Simulation summary

Q: What does r²SCAN give for NaMo(PO4)F in C2/c, monoclinic?
A: The density is 3.92 g cm⁻³ and the cohesive energy of the solid is 5.16 eV/atom.